First-principles data

BaSrIn$_2$I$_6$ (R3)
functional: DFT (PBEsol)
bulk modulus B: 14 GPa

TaWS$_3$Te, Bi atom occupying a Te lattice site in a sheet, 1 of 6 replaced
functional: r2SCAN+D3(BJ)
electronic DOS in a window of about ±0.4 eV centered on the Fermi energy: 0.435 states/eV per atom

ZrPd$_7$As$_2$(100) slab (I4/mmm), film 6.1 angstroms in thickness
functional: DFT (PBEsol)
surface energy: 1.48 J m-2

SnSi6Ge5 (P1)
functional: DFT (PBEsol)
remark: doubtful: the gap is so narrow that the bands may be inverted
directionally averaged hole effective mass (harmonic mean): 0.303 m₀

Nb$_3$Ru (P4/mmm), Sc atom occupying a Nb lattice site (next to 8 Nb), 1 of 24 replaced
functional: HSE06 hybrid DFT
electronic DOS in a window of about ±0.4 eV centered on the Fermi energy: 0.475 states/eV per atom

K3NO3 (I4cm), S substituting for O (6-fold site), 1 in 12
functional: r2SCAN meta-GGA
calculated widest DOS gap near the Fermi level E$_F$: 2.015 eV
calculated HOMO-LUMO energy gap ΔE$_{HL}$: 0.534 eV

Sr$_2$HfTiO$_6$ (C2/m), Sc atom occupying a Ti lattice site, 1 of 4 replaced
functional: HSE06 hybrid DFT
remark: doubtful: a missing or small moment may come from starting with too little spin, or none
ΔE$_{sub}$: 2.88 eV

CuBiMo$_2$O$_8$ (P1), neutral native Bi interstitial, 36-atom host supercell, chemical potentials taken from the elemental phases
functional: WC
remark: doubtful: it includes the strain energy of another functional's geometry
formation enthalpy: 2.00 eV

Ti3Fe2Al (P4/mmm), (101) surface, 5.6 Å film
functional: r2SCAN meta-GGA
electronic DOS in a window of about ±0.2 eV centered on the Fermi energy: 0.963 states/eV per atom

SnGe$_3$C$_2$ (P3m1)
functional: PET-MAD-S 1.6 (machine-learned potential)
formation energy: 0.60 eV atom⁻¹

ZrAl2Si (I4/mmm)
functional: DFT (PBEsol)
C13: 47.42 GPa
C33: 218.6 GPa
C44: 72.59 GPa
Poisson's ratio ν$_H$ in the Hill approximation: 0.222
polycrystalline longitudinal sound velocity: 7.213 km s⁻¹
v$_t$ (polycrystal): 4.314 km s⁻¹

Nb5Se4 (I4/m)
functional: GFN1-xTB (tight binding)
electronic DOS in a window of about ±0.4 eV centered on the Fermi energy: 1.429 states/eV per atom